Calculated properties

[HSE03] Pb2MgS2Se (No. 156), (11-20) facet, 6.1 Å thick layer: ionization energy = 4.94 eV
[optB88-vdW] MgAgInSe3 (Cm), (010) surface, 4.2 Å film: ionization energy = 5.84 eV
[DFT-r2SCAN] HgCaI2 (No. 166), (11-20) facet, 11.0 Å thick layer: ionization energy = 5.65 eV
[HISS] wolframite-type FeVO4 (P2/c), (001) surface, 7.1 Å film (remark: not the ground state): ionization energy = 8.15 eV
[mBEEF] In2SeS (No. 31), (100) facet, 10.1 Å thick layer: ionization energy = 5.92 eV
[DFT-HSE06] Zn2Ca3As4 (No. 12), (010) facet, 8.2 Å thick layer: ionization energy = 3.78 eV
[DFT-HSE06] Sr2SbBr (No. 166), (11-20) facet, 7.1 Å thick layer: ionization energy = 3.76 eV
[DFT-r2SCAN] Pb5Se2Te3 (No. 139), (100) facet, 4.5 Å thick layer: ionization energy = 4.91 eV
[HLE16] Al2AsSb (Pmc21), (010) surface, 7.2 Å film: ionization energy = 5.98 eV
[DFT-r2SCAN] CsGeSbBr6 (No. 149), (11-20) facet, 10.8 Å thick layer: ionization energy = 6.44 eV
[DFT-HSE06] Rb4Au2O (C2/m), (010) surface, 8.7 Å film: ionization energy = 3.23 eV
[DFT-HSE06] Na2ZnPH (P21/m), (100) surface, 17.9 Å film: ionization energy = 2.53 eV